DFT results

Q: What does HSEsol give for a tetragonal SrAc$_2$S$_2$H$_4$(100) slab in I4/mmm (8.3 Å thick film)?
A: The calculated smallest direct gap is 2.368 eV.